First-principles data

Within r2SCAN, Ba2 Nb1 O6 Sn1 [Fm-3m] (lattice parameters set to Ba2SnBiO6 values) is found to have an average nearest-neighbor distance ⟨dNN⟩ of 2.235 Å and an average distance from the Nb site to its 6 nearest neighbors of 2.009 Å.
Ir1 O4 Ru1 [Cmmm] ((1,1) superlattice) was studied in r2SCAN, where its electrical resistivity at 300 K equals 13.1 μΩ-cm.
Within SOGGA, Al1 Ni1 O3 [R-3] is found to have an average volume per atom of 8.7 Å3/atom.
Cd2 Mg2 S3 Se1 [C2] was studied in HSE06, where its average volume per atom equals 24.9 Å3/atom.
Cd2 Mg1 Te4 Zn1 [R3m] was studied in PBEsol, where its E_f equals -0.48 eV atom⁻¹.
Within HSE06, Ag1 Ni4 [C2/m] is found to have a DOS within ~0.4 eV of EF of 0.280 states/eV per atom, a spin polarization ratio near the Fermi energy of -26.63 % and a highest spin moment of any atom of 1.089 μB.
Within evGW@r²SCAN, Al1 Ga1 N4 Sc2 [P2/m] (-1% [100] uniaxial strain) is found to have a calculated E_gap of 2.67 eV.
Within PBEsol, Cd1 Pb1 Te2 [R3m] (remark: doubtful) is found to have a direction-averaged optical dielectric constant of 9.594 and a directionally averaged long-wavelength refractive index of 3.098.
La2CoSn [R3m] was studied in HSE06, where its calculated E_gap equals 0.00 eV.
Within r2SCAN, Co4 Ge4 Zr3 [Immm] ((001) plane strained biaxially by -1.6%) is found to have a lowest zone-centre optic mode frequency (negative when imaginary) of 104.6 cm-1.
Within PBEsol, Au1 Ba2 Mg1 [P3m1] is found to have a basal-plane ρλ of 21.47 10⁻¹⁶ Ω m², a ρλ figure of merit for c-axis transport of 19.72 10⁻¹⁶ Ω m², a Hill-averaged Poisson ratio of 0.303, a vL (polycrystal) of 2.126 km/s, a polycrystalline shear wave velocity of 1.131 km/s and an elastic-constant Debye temperature TD of 108.9 K.
Within MEAM (force field), L12 TiPd3 [Pm-3m] ((111) plane strained biaxially by -0.75%) is found to have a lowest zone-centre optic mode frequency (negative when imaginary) of 134.4 cm-1.
Within PET-OMAD-S (machine-learned potential), C2 Mo2 Nb1 [R-3m] is found to have a bulk modulus B of 262 GPa.
C1 Hf3 Sn1 [Pm-3m] was studied in optB88-vdW (remark: without LO-TO splitting), where its top zone-centre optical mode equals 497 cm-1.
In4 Rh3 [Cmmm] was studied in OFR2, where its DOS within ~0.2 eV of EF equals 0.474 states/eV per atom.
Within LDA, Br6 Ni1 Sr1 [R-3m] (remark: doubtful: it relaxed to a cell whose proportions differ from the given one's by over 8%) is found to have a c33 of 76.85 GPa, a c44 of 26.87 GPa, a Hill-averaged Poisson ratio of 0.310, a vL (polycrystal) of 3.038 km/s, a polycrystalline shear wave velocity of 1.594 km/s and an elastic-constant Debye temperature TD of 179.5 K.
Within PBEsol, Cl1 Lu1 O4 Sb2 [P4/mmm] ((100) plane strained biaxially by +0.8%) is found to have an εs of 36.6.
As1 Bi1 P1 Sb1 Ti4 [P2/m] was studied in r2SCAN, where its DOS within ~0.2 eV of EF equals 0.644 states/eV per atom.
Within HISS, Mo3 S4 Se1 Te1 [Cm] (at 6 gigapascals) is found to have a calculated lowest direct band-gap energy E_dir of 1.865 eV.
Sr2Cu3Ge [R-3m] (on the lattice of Sr2Pd3Ge) was studied in HSE06, where its calculated E_gap equals 0.00 eV.
Within optPBE-vdW, InAlBAs3 [Pmn21] is found to have a CBM effective mass of 0.05 mₑ.
Within PBEsol, antiperovskite Mn3PtN [Pm-3m] (remark: not the ground state) is found to have a lowest zone-centre optic mode frequency (negative when imaginary) of 144.2 cm-1.
Au1 La1 Se2 [C2/m] ((001) plane strained biaxially by -2%) was studied in M05-2X, where its calculated lowest direct band-gap energy E_dir equals 4.433 eV.
As1 Na2 S4 Sc1 [P2/m] was studied in PBEsol, where its average volume per atom equals 19.7 Å3/atom.